We ran RPBE on InGa$_{5}$N$_{6}$ [Cm, monoclinic] (remark: doubtful: it includes the strain energy of another functional's geometry) and found that its energy of formation is -0.21 eV per atom.
When MgMnOSe [Pm, monoclinic] (+2% biaxial strain in the (010) plane) is calculated with DFT-PBEsol, the net moment is 0.00 μB per atom.
When CaFCl [P4/nmm, tetragonal] is calculated with DFT (LDA) (remark: without LO-TO splitting), the top optical phonon is 357 cm⁻¹.
When NbV2MoO6 [R3] is calculated with PW91 (remark: doubtful), the net moment is 0.24 μB per atom.